{"formula": "gas-phase ion-pair formation e⁻ + BMeCl2 → BCl2⁺ + CH3⁻ + e⁻", "xc": "CCSD(T)//ωB97X-D3(BJ)", "remark": "not checked against measurements", "thermochemical threshold energy at 0 K [eV]": 11.78}
{"formula": "the gas-phase ion-pair formation e⁻ + TeHCl → TeCl⁺ + H⁻ + e⁻", "xc": "ωB97M-V//ωB97X-D3(BJ)", "remark": "not checked against measurements", "thermochemical threshold energy at 0 K [eV]": 10.67}